Relaxed structures from a DFT study of Be on Al's site next to a vacancy of N in AlN (P63mc)

They can include metastable forms and reference structures, such as a clean host or a free molecule. Learned potentials proposed many of the starting structures, and made any amorphous part.

A periodic cell (Al149BeN149, charge +2), relaxed in r2SCAN:
299
Lattice="15.5355 0 0 -7.7677 13.4541 0 0 0 14.9367" pbc="T T T"
Al -0.002 1.789 0.001
Al 3.1 1.78 0
Al 6.214 1.787 0
Al 9.323 1.796 -0.001
Al 12.439 1.795 0
Al 4.629 4.429 0
Al 7.799 4.438 -0.001
Al -1.557 4.484 0
Al 1.539 4.478 0
Al 10.88 4.495 0
Al -3.114 7.177 0.001
Al -0.014 7.168 0
Al 3.086 7.164 0.02
Al 9.314 7.227 0.019
Al -4.659 9.874 0.002
Al -1.57 9.868 0
Al 1.488 9.869 0
Al 6.254 12.527 0.019
Al -6.208 12.556 0.002
Al -3.104 12.56 0.001
Al -0.007 12.562 0
Al 3.082 12.609 -0.001
Al 6.218 6.789 0.132
Al 4.327 10.065 0.132
Be 8.16 10.094 0.177
N 7.779 9.874 1.823
N 0.001 1.794 1.899
N 3.109 1.797 1.897
N 6.216 1.799 1.897
N 9.322 1.795 1.897
N 12.429 1.793 1.898
N -1.554 4.485 1.899
N 1.553 4.485 1.898
N 4.661 4.497 1.895
N 7.766 4.495 1.895
N 10.874 4.487 1.898
N -3.108 7.178 1.899
N -0.001 7.176 1.898
N 3.107 7.176 1.909
N 6.212 7.181 1.903
N 9.317 7.178 1.911
N -4.658 9.87 1.902
N -1.551 9.868 1.897
N 1.564 9.862 1.895
N 4.663 9.863 1.903
N -6.211 12.559 1.902
N -3.102 12.561 1.898
N 0.004 12.558 1.897
N 3.115 12.552 1.895
N 6.214 12.554 1.911
Al 1.554 0.899 2.491
Al 4.662 0.898 2.491
Al 7.768 0.898 2.491
Al 10.877 0.905 2.494
Al 13.985 0.903 2.491
Al -0.004 3.586 2.491
Al 3.1 3.584 2.494
Al 6.215 3.584 2.494
Al 9.329 3.587 2.493
Al 12.429 3.589 2.49
Al -1.558 6.278 2.491
Al 1.539 6.271 2.496
Al 4.633 6.272 2.532
Al 7.8 6.272 2.528
Al 10.881 6.28 2.491
Al -3.106 8.97 2.491
Al -0.008 8.966 2.494
Al 3.087 8.951 2.532
Al 6.257 8.995 2.47
Al 9.32 8.978 2.481
Al -4.654 11.665 2.49
Al -1.553 11.662 2.491
Al 1.55 11.664 2.494
Al 4.671 11.693 2.528
Al 7.774 11.657 2.481
N 1.553 0.899 4.388
N 4.662 0.9 4.389
N 7.768 0.898 4.388
N 10.875 0.895 4.389
N 13.982 0.897 4.388
N 0 3.588 4.389
N 3.109 3.591 4.389
N 6.214 3.591 4.388
N 9.319 3.59 4.389
N 12.427 3.588 4.388
N -1.554 6.279 4.389
N 1.554 6.28 4.391
N 4.665 6.284 4.412
N 7.761 6.283 4.408
N 10.874 6.28 4.388
N -3.106 8.97 4.388
N 0.003 8.97 4.389
N 3.113 8.972 4.412
N 6.219 8.973 4.375
N 9.314 8.975 4.389
N -4.657 11.663 4.386
N -1.552 11.661 4.389
N 1.555 11.66 4.388
N 4.66 11.654 4.408
N 7.768 11.652 4.389
Al 0.001 1.795 4.98
Al 3.107 1.793 4.979
Al 6.214 1.792 4.98
Al 9.321 1.794 4.98
Al 12.43 1.796 4.981
Al -1.555 4.485 4.979
Al 1.55 4.482 4.982
Al 4.661 4.476 4.988
Al 7.768 4.478 4.987
Al 10.877 4.486 4.981
Al -3.106 7.177 4.98
Al -0.005 7.175 4.982
Al 3.097 7.171 4.995
Al 6.216 7.186 5.003
Al 9.33 7.18 4.98
Al -4.656 9.872 4.972
Al -1.555 9.869 4.979
Al 1.545 9.872 4.988
Al 4.67 9.864 5.003
Al 7.77 9.869 4.994
Al -6.208 12.56 4.972
Al -3.105 12.559 4.979
Al -0.003 12.559 4.98
Al 3.1 12.562 4.987
Al 6.222 12.564 4.98
N 0 1.794 6.879
N 3.107 1.794 6.878
N 6.214 1.795 6.879
N 9.321 1.794 6.878
N 12.428 1.794 6.88
N -1.555 4.485 6.879
N 1.552 4.484 6.88
N 4.66 4.481 6.882
N 7.767 4.482 6.882
N 10.874 4.485 6.88
N -3.108 7.177 6.879
N -0.002 7.176 6.88
N 3.101 7.173 6.886
N 6.213 7.187 6.919
N 9.325 7.175 6.875
N -4.658 9.87 6.871
N -1.555 9.868 6.878
N 1.549 9.869 6.882
N 4.669 9.861 6.919
N 7.758 9.862 6.911
N -6.211 12.559 6.871
N -3.107 12.558 6.879
N 0 12.558 6.879
N 3.103 12.559 6.882
N 6.215 12.562 6.875
Al 1.554 0.898 7.466
Al 4.66 0.896 7.468
Al 7.767 0.897 7.468
Al 10.874 0.903 7.468
Al 13.982 0.903 7.47
Al -0.004 3.587 7.468
Al 3.101 3.582 7.469
Al 6.214 3.582 7.471
Al 9.325 3.585 7.468
Al 12.428 3.589 7.468
Al -1.557 6.277 7.468
Al 1.542 6.273 7.471
Al 4.646 6.266 7.462
Al 7.784 6.27 7.461
Al 10.88 6.277 7.47
Al -3.107 8.971 7.466
Al -0.008 8.969 7.469
Al 3.089 8.964 7.462
Al 6.217 8.972 7.511
Al 9.339 8.965 7.455
Al -4.659 11.662 7.467
Al -1.555 11.661 7.468
Al 1.548 11.664 7.471
Al 4.661 11.68 7.461
Al 7.773 11.679 7.455
N 1.552 0.898 9.369
N 4.66 0.897 9.369
N 7.767 0.897 9.369
N 10.874 0.903 9.369
N 13.981 0.897 9.372
N -0.004 3.586 9.368
N 3.1 3.582 9.37
N 6.213 3.588 9.373
N 9.325 3.586 9.369
N 12.427 3.588 9.369
N -1.558 6.277 9.368
N 1.545 6.275 9.371
N 4.64 6.261 9.362
N 7.786 6.265 9.362
N 10.874 6.28 9.372
N -3.108 8.969 9.368
N -0.009 8.967 9.37
N 3.081 8.962 9.362
N 9.344 8.964 9.351
N -4.664 11.659 9.371
N -1.555 11.661 9.369
N 1.552 11.661 9.373
N 4.657 11.684 9.362
N 7.773 11.684 9.351
N 6.211 8.969 9.523
Al 6.213 7.079 9.898
Al 4.576 9.915 9.898
Al 7.856 9.919 9.901
Al -0.001 1.795 9.958
Al 3.105 1.788 9.956
Al 6.212 1.789 9.957
Al 9.32 1.794 9.954
Al 12.43 1.798 9.958
Al -1.556 4.484 9.957
Al 1.545 4.479 9.956
Al 4.649 4.462 9.956
Al 7.776 4.467 9.955
Al 10.878 4.486 9.958
Al -3.107 7.176 9.958
Al -0.01 7.172 9.956
Al 3.089 7.166 9.951
Al 9.334 7.179 9.964
Al -4.648 9.868 9.965
Al -1.56 9.868 9.956
Al 1.528 9.869 9.956
Al -6.207 12.569 9.965
Al -3.108 12.558 9.956
Al -0.006 12.56 9.957
Al 3.095 12.575 9.955
Al 6.223 12.567 9.964
Al 6.218 8.973 11.746
N 6.209 7.148 11.834
N 4.633 9.877 11.834
N 7.789 9.879 11.813
N -0.002 1.79 11.859
N 3.103 1.788 11.857
N 6.213 1.795 11.859
N 9.32 1.794 11.855
N 12.433 1.791 11.86
N -1.555 4.485 11.857
N 1.549 4.483 11.858
N 4.656 4.482 11.861
N 7.768 4.487 11.86
N 10.874 4.491 11.86
N -3.112 7.177 11.859
N -0.004 7.174 11.858
N 3.105 7.175 11.858
N 9.312 7.194 11.871
N -4.674 9.865 11.868
N -1.561 9.867 11.857
N 1.548 9.865 11.861
N -6.223 12.548 11.868
N 6.225 12.541 11.871
N -3.109 12.557 11.857
N -0.001 12.557 11.859
N 3.108 12.557 11.86
Al 1.549 0.891 12.446
Al 4.658 0.895 12.445
Al 7.767 0.898 12.444
Al 10.876 0.905 12.438
Al -0.007 3.584 12.445
Al 3.095 3.577 12.438
Al 6.214 3.583 12.44
Al 9.328 3.586 12.438
Al 12.429 3.589 12.446
Al -1.561 6.276 12.445
Al 1.541 6.272 12.444
Al 4.646 6.27 12.425
Al 7.779 6.277 12.43
Al -3.115 8.97 12.446
Al -0.016 8.965 12.438
Al 3.092 8.962 12.425
Al -1.557 11.661 12.445
Al 1.549 11.663 12.44
Al 4.664 11.673 12.43
Al 13.986 0.892 12.452
Al 10.872 6.286 12.452
Al 9.305 8.987 12.492
Al 7.774 11.639 12.492
Al -4.66 11.662 12.45
N 1.547 0.889 14.346
N 4.661 0.901 14.346
N 7.771 0.9 14.346
N 10.877 0.912 14.339
N -0.007 3.583 14.346
N 3.09 3.577 14.341
N 6.214 3.597 14.349
N 9.335 3.584 14.339
N 12.428 3.588 14.346
N -1.562 6.277 14.346
N 1.553 6.279 14.348
N 4.646 6.274 14.337
N 7.778 6.271 14.337
N -3.118 8.969 14.346
N -0.018 8.961 14.341
N 3.095 8.96 14.337
N -4.654 11.665 14.35
N -1.551 11.66 14.346
N 1.561 11.657 14.349
N 4.658 11.675 14.337
N 13.986 0.87 14.353
N 10.853 6.297 14.353
N 9.259 9.027 14.389
N 7.786 11.579 14.389

A periodic cell (Al149BeN149, charge +1, net moment 1 μB), relaxed in r2SCAN:
299
Lattice="15.5355 0 0 -7.7677 13.4541 0 0 0 14.9367" pbc="T T T"
Al -0.002 1.787 0.002
Al 3.104 1.787 0.001
Al 6.216 1.793 0.001
Al 9.323 1.796 0
Al 12.436 1.788 0.001
Al -1.558 4.483 0.001
Al 1.543 4.478 0.001
Al 4.647 4.458 0.003
Al 7.775 4.474 0.002
Al 10.873 4.495 0.001
Al 6.198 7.034 0.041
Al -3.115 7.179 0.002
Al -0.012 7.171 0.001
Al 3.086 7.165 0.008
Al 9.306 7.227 0.015
Al -4.659 9.876 0.005
Al -1.562 9.869 0.001
Al 1.523 9.87 0.003
Al 4.529 9.924 0.041
Al 6.25 12.52 0.015
Al -6.206 12.555 0.005
Al -3.101 12.562 0.003
Al -0.001 12.56 0.001
Al 3.101 12.57 0.002
Be 8.131 10.077 0.168
N 7.788 9.879 1.828
N 0.001 1.793 1.901
N 3.109 1.797 1.9
N 6.217 1.799 1.899
N 9.323 1.796 1.899
N 12.43 1.793 1.9
N -1.555 4.485 1.901
N 1.552 4.485 1.9
N 4.661 4.492 1.899
N 7.766 4.493 1.898
N 10.874 4.488 1.9
N -3.108 7.178 1.901
N -0.001 7.176 1.9
N 3.105 7.175 1.9
N 6.212 7.186 1.887
N 9.319 7.179 1.907
N -4.653 9.872 1.904
N -1.55 9.868 1.9
N 1.559 9.864 1.899
N 4.668 9.861 1.887
N -6.207 12.562 1.904
N -3.101 12.562 1.902
N 0.005 12.558 1.899
N 3.113 12.553 1.898
N 6.215 12.555 1.907
Al 1.555 0.899 2.493
Al 4.663 0.899 2.492
Al 7.769 0.899 2.491
Al 10.877 0.9 2.491
Al 13.984 0.898 2.49
Al -0.003 3.586 2.491
Al 3.104 3.587 2.493
Al 6.215 3.588 2.493
Al 9.324 3.589 2.491
Al 12.427 3.588 2.49
Al -1.557 6.278 2.491
Al 1.545 6.274 2.493
Al 4.648 6.278 2.504
Al 7.782 6.279 2.501
Al 10.876 6.281 2.49
Al -3.105 8.971 2.493
Al -0.003 8.968 2.493
Al 3.1 8.96 2.504
Al 6.254 8.994 2.457
Al 9.321 8.978 2.476
Al -4.654 11.665 2.493
Al -1.551 11.662 2.492
Al 1.554 11.662 2.493
Al 4.667 11.674 2.501
Al 7.774 11.657 2.476
N 1.554 0.9 4.391
N 4.662 0.9 4.391
N 7.769 0.898 4.39
N 10.875 0.896 4.39
N 13.982 0.897 4.39
N -0.001 3.588 4.391
N 3.108 3.591 4.39
N 6.214 3.591 4.39
N 9.32 3.59 4.39
N 12.427 3.588 4.39
N -1.554 6.279 4.39
N 1.554 6.28 4.39
N 4.664 6.284 4.394
N 7.763 6.283 4.392
N 10.874 6.28 4.39
N -3.105 8.97 4.391
N 0.002 8.97 4.39
N 3.112 8.971 4.394
N 6.222 8.975 4.366
N 9.319 8.974 4.383
N -4.657 11.663 4.391
N -1.551 11.661 4.391
N 1.555 11.66 4.39
N 4.661 11.656 4.392
N 7.77 11.657 4.383
Al 0 1.794 4.981
Al 3.107 1.794 4.981
Al 6.215 1.794 4.98
Al 9.322 1.795 4.98
Al 12.429 1.795 4.98
Al -1.555 4.485 4.98
Al 1.551 4.484 4.981
Al 4.661 4.483 4.982
Al 7.768 4.484 4.982
Al 10.875 4.486 4.98
Al -3.107 7.177 4.981
Al -0.003 7.176 4.981
Al 3.103 7.174 4.984
Al 6.216 7.185 4.982
Al 9.324 7.181 4.975
Al -4.659 9.869 4.975
Al -1.554 9.868 4.981
Al 1.551 9.869 4.982
Al 4.669 9.865 4.982
Al 7.772 9.87 4.98
Al -6.211 12.559 4.975
Al -3.105 12.559 4.981
Al 0 12.559 4.98
Al 3.106 12.558 4.982
Al 6.219 12.559 4.975
N -0.001 1.793 6.881
N 3.106 1.794 6.881
N 6.214 1.795 6.88
N 9.321 1.795 6.88
N 12.428 1.794 6.881
N -1.555 4.485 6.88
N 1.552 4.484 6.88
N 4.66 4.484 6.88
N 7.767 4.486 6.881
N 10.874 4.486 6.881
N -3.109 7.177 6.881
N -0.002 7.176 6.88
N 3.104 7.175 6.881
N 6.213 7.181 6.889
N 9.321 7.177 6.876
N -4.661 9.868 6.876
N -1.555 9.867 6.881
N 1.552 9.867 6.88
N 4.664 9.864 6.889
N 7.764 9.865 6.887
N -6.214 12.557 6.876
N -3.107 12.558 6.881
N 0 12.558 6.88
N 3.107 12.557 6.881
N 6.214 12.558 6.876
Al 1.553 0.896 7.469
Al 4.66 0.897 7.469
Al 7.767 0.898 7.469
Al 10.874 0.899 7.469
Al 13.982 0.898 7.47
Al -0.003 3.586 7.469
Al 3.104 3.585 7.468
Al 6.214 3.586 7.469
Al 9.322 3.588 7.469
Al 12.427 3.588 7.47
Al -1.557 6.278 7.469
Al 1.547 6.276 7.468
Al 4.655 6.274 7.463
Al 7.774 6.277 7.464
Al 10.874 6.279 7.47
Al -3.109 8.971 7.469
Al -0.005 8.969 7.468
Al 3.1 8.968 7.463
Al 6.216 8.971 7.478
Al 9.327 8.969 7.462
Al -4.661 11.661 7.469
Al -1.555 11.661 7.469
Al 1.551 11.662 7.469
Al 4.662 11.668 7.464
Al 7.77 11.667 7.462
N 1.551 0.894 9.371
N 4.66 0.897 9.37
N 7.767 0.898 9.37
N 10.874 0.898 9.371
N 13.981 0.893 9.373
N -0.004 3.585 9.37
N 3.102 3.585 9.369
N 6.213 3.588 9.37
N 9.321 3.588 9.371
N 12.426 3.587 9.371
N -1.559 6.278 9.37
N 1.547 6.276 9.369
N 4.652 6.272 9.366
N 7.773 6.277 9.37
N 10.87 6.281 9.373
N -3.112 8.97 9.371
N -0.006 8.968 9.369
N 3.096 8.966 9.367
N 6.21 8.968 9.41
N 9.325 8.969 9.363
N -4.664 11.659 9.372
N -1.555 11.661 9.37
N 1.553 11.66 9.37
N 4.661 11.667 9.37
N 7.768 11.665 9.363
Al 6.211 7.145 9.921
Al 4.631 9.88 9.921
Al 7.793 9.882 9.93
Al -0.002 1.792 9.959
Al 3.104 1.79 9.957
Al 6.213 1.792 9.957
Al 9.32 1.794 9.957
Al 12.429 1.794 9.96
Al -1.557 4.484 9.958
Al 1.548 4.48 9.957
Al 4.655 4.474 9.954
Al 7.77 4.479 9.956
Al 10.875 4.487 9.96
Al -3.11 7.176 9.959
Al -0.008 7.174 9.957
Al 3.096 7.17 9.95
Al 9.325 7.182 9.966
Al -4.661 9.868 9.966
Al -1.559 9.868 9.957
Al 1.54 9.868 9.954
Al -6.214 12.558 9.966
Al -3.109 12.557 9.958
Al -0.003 12.559 9.957
Al 3.102 12.563 9.956
Al 6.221 12.558 9.966
N 7.765 9.866 11.846
N -0.002 1.789 11.86
N 3.104 1.789 11.858
N 6.214 1.795 11.859
N 9.321 1.795 11.858
N 12.431 1.79 11.862
N -1.557 4.484 11.859
N 1.549 4.481 11.858
N 4.656 4.481 11.857
N 7.766 4.489 11.86
N 10.872 4.49 11.862
N -3.113 7.177 11.86
N -0.006 7.175 11.858
N 3.1 7.172 11.855
N 6.205 7.157 11.853
N 9.312 7.194 11.873
N -4.675 9.866 11.869
N -1.561 9.867 11.858
N 1.547 9.865 11.857
N 4.639 9.869 11.853
N -6.222 12.546 11.869
N 6.225 12.542 11.873
N -3.108 12.558 11.858
N 0 12.558 11.859
N 3.109 12.555 11.86
Al 6.207 8.966 12.148
Al 1.55 0.891 12.448
Al 4.66 0.896 12.447
Al 7.767 0.898 12.446
Al 10.875 0.9 12.445
Al -0.006 3.583 12.447
Al 3.098 3.579 12.444
Al 6.212 3.585 12.444
Al 9.323 3.588 12.445
Al 12.426 3.588 12.448
Al -1.562 6.277 12.447
Al 1.54 6.272 12.444
Al 4.639 6.265 12.435
Al 7.778 6.276 12.441
Al -3.115 8.971 12.448
Al -0.012 8.967 12.444
Al 3.084 8.959 12.435
Al -1.556 11.661 12.447
Al 1.549 11.662 12.444
Al 4.663 11.672 12.441
Al 13.985 0.89 12.454
Al 10.87 6.286 12.454
Al 9.307 8.986 12.497
Al 7.774 11.641 12.497
Al -4.659 11.662 12.453
N 1.551 0.892 14.348
N 4.663 0.901 14.347
N 7.771 0.9 14.347
N 10.878 0.896 14.345
N -0.007 3.582 14.348
N 3.099 3.584 14.345
N 6.214 3.595 14.347
N 9.321 3.592 14.345
N 12.424 3.586 14.349
N -1.563 6.277 14.348
N 1.546 6.275 14.346
N 4.643 6.272 14.338
N 7.76 6.295 14.342
N -3.114 8.971 14.348
N -0.008 8.966 14.345
N 3.092 8.959 14.338
N 4.67 11.646 14.342
N -1.549 11.661 14.347
N 1.558 11.658 14.347
N 13.986 0.87 14.354
N 10.853 6.297 14.354
N 9.269 9.029 14.391
N 7.792 11.587 14.391
N -4.65 11.667 14.352

A periodic cell (Al149BeN149), relaxed in r2SCAN:
299
Lattice="15.5355 0 0 -7.7677 13.4541 0 0 0 14.9367" pbc="T T T"
Al -0.003 1.784 0.003
Al 3.106 1.791 0.002
Al 6.217 1.799 0.001
Al 9.324 1.796 0
Al 12.434 1.784 0.001
Al -1.559 4.482 0.002
Al 1.546 4.478 0.001
Al 4.656 4.48 0.001
Al 7.761 4.502 -0.001
Al 10.868 4.496 0.001
Al -3.118 7.179 0.003
Al -0.01 7.173 0.001
Al 9.297 7.227 0.01
Al -4.662 9.875 0.007
Al -1.557 9.868 0.002
Al 1.546 9.866 0.001
Al 3.118 12.544 -0.001
Al 6.246 12.512 0.01
Al -6.208 12.553 0.007
Al -3.1 12.562 0.005
Al 0.005 12.559 0.001
Be 8.097 10.057 0.156
N 7.794 9.883 1.834
N 0.001 1.793 1.903
N 3.11 1.798 1.902
N 6.218 1.799 1.901
N 9.324 1.796 1.9
N 12.43 1.793 1.901
N -1.555 4.485 1.902
N 1.552 4.484 1.901
N 4.662 4.491 1.899
N 7.766 4.494 1.897
N 10.874 4.488 1.901
N -3.108 7.178 1.903
N -0.002 7.176 1.901
N 3.103 7.174 1.894
N 6.213 7.195 1.868
N 9.321 7.18 1.905
N -4.649 9.874 1.907
N -1.549 9.868 1.902
N 1.559 9.865 1.899
N 4.676 9.857 1.868
N -6.203 12.565 1.907
N -3.099 12.563 1.904
N 0.005 12.559 1.901
N 3.113 12.553 1.897
N 6.217 12.556 1.905
Al 6.253 8.993 2.445
Al 1.557 0.9 2.493
Al 4.664 0.901 2.492
Al 7.77 0.899 2.49
Al 10.878 0.895 2.488
Al 13.983 0.894 2.489
Al -0.002 3.587 2.491
Al 3.107 3.591 2.491
Al 6.215 3.593 2.489
Al 9.321 3.592 2.488
Al 12.426 3.588 2.49
Al -1.556 6.279 2.491
Al 1.55 6.278 2.489
Al 4.662 6.288 2.479
Al 7.767 6.289 2.478
Al 10.872 6.283 2.489
Al -3.104 8.972 2.493
Al 0.002 8.969 2.491
Al 3.115 8.967 2.479
Al 9.32 8.98 2.472
Al -4.653 11.666 2.494
Al -1.549 11.662 2.492
Al 1.558 11.66 2.489
Al 4.669 11.656 2.478
Al 7.776 11.655 2.472
N 1.555 0.9 4.394
N 4.662 0.9 4.393
N 7.769 0.899 4.39
N 10.875 0.896 4.389
N 13.982 0.897 4.391
N -0.001 3.588 4.392
N 3.108 3.591 4.391
N 6.215 3.591 4.389
N 9.32 3.59 4.389
N 12.427 3.588 4.391
N -1.555 6.279 4.392
N 1.554 6.28 4.389
N 4.665 6.285 4.38
N 7.764 6.284 4.38
N 10.874 6.28 4.391
N -3.105 8.97 4.394
N 0.002 8.97 4.391
N 3.113 8.971 4.38
N 6.225 8.976 4.361
N 9.322 8.974 4.381
N -4.656 11.664 4.394
N -1.551 11.662 4.393
N 1.556 11.661 4.389
N 4.662 11.656 4.38
N 7.772 11.66 4.381
Al 0 1.793 4.981
Al 3.108 1.796 4.981
Al 6.216 1.797 4.98
Al 9.323 1.796 4.978
Al 12.429 1.793 4.98
Al -1.555 4.485 4.98
Al 1.553 4.485 4.979
Al 4.662 4.489 4.976
Al 7.767 4.49 4.977
Al 10.874 4.487 4.98
Al -3.109 7.177 4.981
Al -0.001 7.176 4.979
Al 3.109 7.177 4.973
Al 6.217 7.186 4.969
Al 9.32 7.182 4.972
Al -4.661 9.868 4.977
Al -1.552 9.867 4.981
Al 1.557 9.866 4.976
Al 4.67 9.865 4.969
Al 7.772 9.87 4.973
Al -6.214 12.558 4.977
Al -3.105 12.559 4.982
Al 0.002 12.558 4.98
Al 3.111 12.555 4.977
Al 6.218 12.554 4.972
N -0.002 1.792 6.882
N 3.106 1.794 6.882
N 6.214 1.796 6.88
N 9.322 1.795 6.88
N 12.428 1.793 6.881
N -1.556 4.484 6.881
N 1.551 4.484 6.88
N 4.659 4.487 6.877
N 7.767 4.489 6.879
N 10.873 4.486 6.881
N -3.11 7.176 6.882
N -0.003 7.175 6.88
N 3.106 7.176 6.875
N 6.213 7.179 6.873
N 9.318 7.179 6.876
N -4.664 9.867 6.88
N -1.555 9.867 6.882
N 1.554 9.866 6.877
N 4.662 9.865 6.873
N 7.766 9.866 6.875
N -6.216 12.556 6.88
N -3.108 12.558 6.883
N 0.001 12.558 6.88
N 3.109 12.556 6.879
N 6.214 12.554 6.876
Al 1.552 0.894 7.472
Al 4.66 0.898 7.47
Al 7.768 0.898 7.469
Al 10.875 0.896 7.469
Al 13.981 0.893 7.471
Al -0.003 3.586 7.47
Al 3.105 3.588 7.468
Al 6.214 3.59 7.467
Al 9.32 3.59 7.469
Al 12.426 3.587 7.471
Al -1.557 6.278 7.47
Al 1.551 6.278 7.466
Al 4.66 6.28 7.465
Al 7.767 6.283 7.468
Al 10.87 6.281 7.471
Al -3.111 8.971 7.472
Al -0.002 8.969 7.468
Al 3.107 8.97 7.465
Al 6.215 8.971 7.467
Al 9.318 8.972 7.471
Al -4.663 11.66 7.472
Al -1.554 11.661 7.47
Al 1.554 11.66 7.467
Al 4.663 11.659 7.468
Al 7.767 11.658 7.471
N 1.55 0.891 9.374
N 4.659 0.897 9.37
N 7.767 0.898 9.37
N 10.874 0.895 9.371
N 13.98 0.89 9.373
N -0.005 3.584 9.37
N 3.103 3.585 9.368
N 6.213 3.589 9.368
N 9.318 3.589 9.371
N 12.424 3.586 9.372
N -1.56 6.278 9.37
N 1.548 6.276 9.367
N 4.657 6.278 9.368
N 7.764 6.283 9.373
N 10.867 6.282 9.373
N -3.115 8.971 9.373
N -0.005 8.969 9.368
N 3.104 8.968 9.368
N 6.208 8.967 9.369
N 9.312 8.973 9.373
N -4.664 11.659 9.374
N -1.555 11.661 9.37
N 1.553 11.66 9.369
N 4.662 11.657 9.374
N 7.765 11.652 9.373
Al -0.003 1.79 9.961
Al 3.104 1.79 9.959
Al 6.213 1.794 9.958
Al 9.321 1.794 9.959
Al 12.428 1.791 9.962
Al -1.557 4.483 9.96
Al 1.549 4.481 9.957
Al 4.657 4.482 9.955
Al 7.765 4.487 9.959
Al 10.872 4.487 9.962
Al -3.113 7.177 9.961
Al -0.006 7.174 9.957
Al 3.1 7.172 9.953
Al 6.208 7.176 9.955
Al 9.317 7.184 9.971
Al -4.671 9.866 9.97
Al -1.559 9.867 9.959
Al 1.548 9.866 9.955
Al 4.657 9.863 9.955
Al 7.758 9.862 9.971
Al -6.22 12.55 9.97
Al -3.11 12.556 9.96
Al -0.001 12.557 9.958
Al 3.107 12.555 9.959
Al 6.219 12.551 9.971
N -0.003 1.788 11.861
N 3.103 1.788 11.859
N 6.214 1.795 11.859
N 9.322 1.795 11.861
N 12.43 1.789 11.863
N -1.558 4.483 11.86
N 1.547 4.48 11.858
N 4.654 4.479 11.856
N 7.764 4.49 11.86
N 10.871 4.49 11.863
N -3.115 7.177 11.861
N -0.008 7.174 11.858
N 3.096 7.17 11.853
N 6.2 7.17 11.866
N 9.312 7.192 11.874
N 7.735 9.848 11.879
N -4.678 9.866 11.871
N -1.562 9.867 11.859
N 1.545 9.865 11.856
N 4.648 9.859 11.866
N -6.225 12.544 11.871
N 6.223 12.543 11.874
N -3.109 12.557 11.86
N 0 12.558 11.859
N 3.109 12.553 11.861
Al 4.659 0.897 12.449
Al 7.767 0.898 12.448
Al 10.875 0.895 12.449
Al -0.006 3.582 12.449
Al 3.1 3.581 12.447
Al 6.211 3.589 12.447
Al 9.319 3.591 12.449
Al -1.563 6.278 12.449
Al 1.542 6.273 12.445
Al 4.643 6.269 12.443
Al 7.766 6.284 12.448
Al -0.01 8.968 12.447
Al 3.089 8.96 12.443
Al -1.555 11.661 12.449
Al 1.552 11.659 12.447
Al 4.664 11.657 12.448
Al 1.549 0.887 12.451
Al 13.983 0.885 12.456
Al 12.424 3.586 12.45
Al 10.865 6.287 12.456
Al -3.119 8.971 12.451
Al 6.189 8.956 12.461
Al 9.294 8.987 12.501
Al 7.769 11.629 12.501
Al -4.662 11.66 12.456
N 4.664 0.902 14.349
N 7.77 0.899 14.348
N 10.878 0.888 14.349
N -0.007 3.581 14.349
N 3.102 3.585 14.348
N 6.213 3.594 14.346
N 9.315 3.596 14.349
N -1.564 6.277 14.349
N 1.54 6.272 14.345
N 4.641 6.272 14.34
N 7.748 6.312 14.344
N -0.005 8.968 14.348
N 3.091 8.957 14.34
N 4.679 11.628 14.344
N -1.548 11.662 14.349
N 1.558 11.657 14.347
N 1.553 0.893 14.35
N 13.986 0.871 14.355
N 12.422 3.585 14.351
N 10.853 6.296 14.355
N -3.112 8.972 14.35
N 9.277 9.029 14.395
N 7.796 11.594 14.395
N -4.647 11.669 14.354
Al 3.09 7.167 14.934
Al 6.182 7.203 14.905
Al 4.667 9.826 14.905
